Computed values

cubic Fe1 Ir1 Mn2 (space group Fm-3m, cubic) by DFT (PBE) => cell volume per atom 13 Å³/atom
cubic Al1 Co2 W1 (space group Fm-3m, cubic), (111)-layered antiferromagnetic order by SCAN (remark: doubtful: it includes the strain energy of another functional's geometry) => energy relative to the ferromagnetically initialized state 230.7 meV per Co atom
TiNbRh4Al2 (space group Pmm2) by PET-OMat-S (machine-learned potential) => cell volume per atom 15 Å³/atom
Rb3K3Au2O2 (space group P-4m2), +2.4% uniaxial strain along [110] by DFT (PBE) => length of lattice vector a 5.521 angstrom, cell length c 10.90 angstrom, volumetric mass density 3.999 g/cm3, mean nearest-neighbour distance 2.943 angstrom, distance from potassium to the closest atom in its first coordination shell 2.640 angstrom, maximum distance from K to its first-shell neighbors 2.760 angstrom
YOs4P12 (space group Im-3) by MACE-MPA-0 (machine-learned potential) (remark: without LO-TO splitting) => highest Γ-point phonon frequency 430 cm-1
InSb (indium monoantimonide) by DFT (PBEsol) => K_0 43 GPa [measured: bulk modulus 48.31 GPa]
tetragonal F7 K2 Na1 Ni2 (space group I4/mmm, tetragonal) by PBE+U => maximum spin magnetic moment on a single atom 1.820 μB
SiSn (space group P63mc), -0.5% biaxial strain in the (0001) plane by TPSS => energy difference ΔE with respect to the unstrained lattice 0.612 meV/atom, mean biaxial stress (tension positive) -0.712 GPa
tetragonal Mo1 Pb2 (space group I4/mmm, tetragonal) by DFT (PBEsol) => lowest zone-center optical phonon frequency (negative if imaginary) 98.50 cm-1
tetragonal Ag1 In2 Li1 Se4 (space group I-4, tetragonal) by PET-OMat-S (machine-learned potential) => Hill-averaged shear modulus G_H 13.99 GPa, Hill-averaged Young's modulus 37.11 GPa, C11 46.46 GPa, C12 29.44 GPa, C13 30.30 GPa, C33 47.96 GPa
orthorhombic Si4 Ta1 Ti2 V1 (space group Pmmm, orthorhombic) by DFT (PBEsol) => cell volume per atom 14 Å³/atom
hexagonal SiP2O7 (silicon diphosphate) (space group P63/m, hexagonal), relaxed from P63 by revPBE => energy relative to the P63/m phase 0.00 meV/atom
trigonal MoC (molybdenum monocarbide) (space group P3m1, trigonal), (0001) biaxial strain, ε_∥ = +3%, ε_⊥ = 0 by r2SCAN meta-GGA => calculated bandgap energy 0.0 eV [measured: unstrained MoC (phase not stated): band gap 0 eV (a metal, no gap)]
TiSi6C7 (space group R3m), -1.5% uniaxial strain along [0001] by DFT (PBEsol) => average electron effective mass 1.01 m_0
tetragonal Al2 Lu1 O6 Ti1 (space group P4/mmm, tetragonal), under 2.5 GPa pressure by SCAN => net magnetization 0.1 μB per atom
4H-barium manganese trioxide by HSE06 hybrid DFT (remark: not the ground state) => calculated bandgap energy 2.4 eV